DFT results

* Cs2CaH2Cl2 in P4/mmm, no. 123: PBE+D4 ΔHf -1.4 eV per atom
* LiCu3O2 in Pn-3m, no. 224: DFT (r2SCAN) ΔHf -0.5 eV per atom
* Ge2Si3C5 in P3m1, no. 156: LAK (remark: doubtful: it includes the strain energy of another functional's geometry) ΔHf 0.0 eV per atom
* Ge13C3 in Cm, no. 8: DFT-PBEsol (remark: doubtful: it includes the strain energy of another functional's geometry) ΔHf 0.4 eV per atom
* PdNiGeSi in Pmn21, no. 31: WC (remark: doubtful: it includes the strain energy of another functional's geometry) ΔHf -0.4 eV per atom
* GaAl2As3 in Imm2, no. 44: r²SCAN+rVV10 ΔHf -0.5 eV per atom
* Hf5CAs4 in R-3m, no. 166: SCAN (remark: doubtful: it includes the strain energy of another functional's geometry) ΔHf -0.9 eV per atom
* BiSb in R3m, no. 160: PBE+D3(BJ) ΔHf 0.0 eV per atom
* Zr3Co3Ge2Si in P-6, no. 174: RPBE (remark: doubtful: it includes the strain energy of another functional's geometry) ΔHf -0.6 eV per atom
* InGaSb2 in P3m1: PET-MAD-S 1.6 (machine-learned potential) ΔHf -0.2 eV per atom
* cryolite-type Na3YF6: DFT-PBEsol ΔHf -3.3 eV per atom
* HfWO5 in I4mm, no. 107: DFT-PBEsol ΔHf -2.6 eV per atom
* SrCdAsI in Pmm2: PBE+D3(BJ) ΔHf -0.8 eV per atom
* RuNiAl2 in P4/mmm, no. 123: LAK (remark: doubtful: it includes the strain energy of another functional's geometry) ΔHf -0.7 eV per atom
* BaSrHf2O6 in P4/mmm, no. 123: DFT-PBEsol ΔHf -3.4 eV per atom
* wurtzite SiGe: DFT (LDA) ΔHf 0.0 eV per atom
* ReTe2 in P-3m1, no. 164: rVV10 ΔHf 0.4 eV per atom
* 24R-SiC in R3m, no. 160: PET-MAD-S 1.6 (machine-learned potential) ΔHf -0.3 eV per atom; vs observed: SiC (phase not stated): formation enthalpy = -65.3 kJ/mol, or -0.338 eV/atom (298 K)
* HfMoN2 in P-3m1, no. 164, 8% unlike-species pairs, P-3m1 ordering: PET-OMat-S (machine-learned potential) ΔHf -0.9 eV per atom
* Ti2SeS in Imm2, no. 44: PET-MAD-S 1.6 (machine-learned potential) ΔHf -1.5 eV per atom
* AuCu2I3 in P3m1, no. 156: DFT (LDA) ΔHf -0.3 eV per atom
* high-temperature cubic Ni3Sn: DFT-PBE ΔHf 0.0 eV per atom; vs observed: Ni3Sn (LT, P63/mmc): formation enthalpy = -93.8 kJ/mol (298 K)
* Ba3LaFeO6 in R-3c, no. 167: PBE+U ΔHf -2.9 eV per atom
* BiSbSe2Te in R3m, no. 160: PBE+D3 (remark: doubtful: it includes the strain energy of another functional's geometry) ΔHf -0.2 eV per atom